Calculated properties

HSE06-D3(BJ) on r2SCAN+rVV10 geometries run on one NH3 molecule on free-standing nanoporous monolayer h-BN (one six-atom ring removed, 6 rim atoms each terminated by one H), in its physisorption well (remark: the molecule can also react with the sheet) finished: computed Γ-point energy gap E_g in a supercell with 72 sheet atoms = 5.57 eV